Calculated properties

## ordered Al0.25Ga0.75P0.5Sb0.5 in Pm
LDA results
Al2PSb–Ga2PSb mixing energy (Pmc21 endmembers as reference): 3.650 meV atom⁻¹